Simulation summary

Q: What does a test of r2SCAN+U's magnetic order (no splitting calculated) give for copper beryllium oxide (Cu3Be2O5) (space group C2) (remark: not an altermagnet)?
A: The average altermagnetic spin splitting (HSE06) is 0.000 eV.